Calculated properties

According to transition-state theory on rev-vdW-DF2//r²SCAN+rVV10, the reaction C8H11O3Si* + H* → C8H12O3Si at a full inhibitor layer of trimethoxy(phenyl)silane (bound by SiPh(OMe)3 + H* → SiC8H11O2* + CH4O; 2.5 per nm²) on amorphous HfO2 with 6.7 OH per nm² (1.19 nm² cell) (remark: r2SCAN+rVV10 missed its lab check on layers' densities and losses; one patch of a glass that a learned potential made; with estimated vibrations) has an Arrhenius activation energy for desorption of the gaseous product at 250 °C of 1.06 eV and a base-10 logarithm of the product desorption rate constant in s⁻¹ at 250 °C of 10.1.
At the transition-state theory on r²SCAN+rVV10 level, the reaction [C3H4F3S]* + MoO2Cl2 → Cl* + [C3H4F3S]MoO2Cl at a full inhibitor layer of CF3C2H4SH (bound by CF3C2H4SH → C3H4SF3* + ½ H2; 5.6 per nm²) on bare TiN(100) slab (cell footprint 1.78 nm², gas pressure set to 10 Pa) (remark: not checked against measurements; in the adsorbed product the ligand only bridges to the surface; other bonds change too; with estimated vibrations) shows an Arrhenius activation energy for desorption of the gaseous product at 400 °C of 1.24 eV, a log₁₀ of the Arrhenius prefactor for desorption of the gaseous reaction product, in s⁻¹, at 400 °C of 21.0 and a base-10 logarithm of the product desorption rate constant in s⁻¹ at 400 °C of 11.7.